Within DFT (r2SCAN), In2MnS2Se2 [Cm] is found to have a density of states within about 0.4 eV of the Fermi energy of 0.087 states/eV per atom and a largest on-site spin moment of 4.187 Bohr magnetons.
Pt8Hf [I4/mmm] was studied in DFT (r2SCAN), where its density of states within about 0.4 eV of the Fermi energy equals 0.819 states/eV per atom.
A neutral vacant Ti site in SnTi2WS8 [C2/m] (calculated in a cell of 36 atoms) was studied in DFT (r2SCAN), where its density of states within about 0.4 eV of the Fermi energy equals 0.285 states/eV per atom.
Within DFT (r2SCAN), W2NbGe2Si4 [Fmm2] is found to have a density of states within about 0.4 eV of the Fermi energy of 0.218 states/eV per atom.
Within DFT (PBEsol), Ti incorporated on the Ta sublattice (site 2 of 4) in MoTa7 [P2/m] (on 1 of 28 sublattice sites) is found to have a density of states within about 0.4 eV of the Fermi energy of 1.224 states/eV per atom.
Within TM, ordered Ta0.75Nb0.25Mo [P4/mmm] is found to have a density of states within about 0.4 eV of the Fermi energy of 0.747 states/eV per atom.
Within WC, Se incorporated on the Te sublattice in AuPt2Te3 [P-3m1] (on 1 of 18 sublattice sites) is found to have a density of states within about 0.4 eV of the Fermi energy of 0.391 states/eV per atom.
Within hybrid DFT (HSE06), Sn incorporated on the Ga sublattice in Ga2CuZr6 [P31m] (on 1 of 12 sublattice sites) (remark: doubtful: the cells may differ in a second way, such as a distortion that only some of them made, so their differences needn't come from the stated change) is found to have a density of states within about 0.4 eV of the Fermi energy of 0.751 states/eV per atom.
Within hybrid DFT (HSE06), Si substituting for In in InGa3N2As2 [Cmm2] (1 in 4) is found to have a density of states within about 0.4 eV of the Fermi energy of 0.069 states/eV per atom.
Within r2SCAN+rVV10+SOC, Heusler GaPd2Sc is found to have a density of states within about 0.4 eV of the Fermi energy of 0.479 states/eV per atom.
Within DFT (r2SCAN), Fe incorporated on the Co sublattice in Al8CuCoRu6 [P4/mmm] (on 1 of 4 sublattice sites) is found to have a density of states within about 0.4 eV of the Fermi energy of 0.482 states/eV per atom, an electron spin polarization in an energy window around E_F of -7.28 % and a largest on-site spin moment of 2.945 Bohr magnetons.
A neutral Ge-on-Se antisite in LaYGeSe [R3m] (28-atom cell) was studied in DFT (r2SCAN), where its density of states within about 0.4 eV of the Fermi energy equals 0.456 states/eV per atom.